Calculations on an In atom (bonded to 5 O; 3.92 Å from the defect) at an O vacancy holding two H (charge +2; as one H on metal and a hydroxyl; the missing O was bonded to 4 In; nearest metals In at 1.9 Å, In at 2.4 Å, In at 2.5 Å, In at 2.9 Å and Zn at 3.5 Å) in a-In-Zn-O (cation ratio In:Zn = 2:1) with LAK on r²SCAN geometries (remark: such values missed their lab check, which had only other elements; a learned potential made the glass) yield a C_Q(¹¹⁵In) of 344 MHz.

Calculations on an In atom (bonded to 4 O; to 5 O without the defect; 3.26 Å from the defect) at interstitial H (charge -1; as a hydroxyl; nearest metals In at 2.7 Å, In at 2.7 Å, In at 2.9 Å, In at 3.3 Å and In at 3.3 Å) in a-In-Zn-O (cation ratio In:Zn = 5:1) with DFT (r2SCAN) (remark: such values missed their lab check, which had only other elements; a learned potential made the glass; metals trap two of the electrons, and in HSE06 such forms are almost never as stable as charge +1; includes a lasting rearrangement of the glass) yield a C_Q(¹¹⁵In) of -245 MHz and an EFG asymmetry parameter η of 0.88.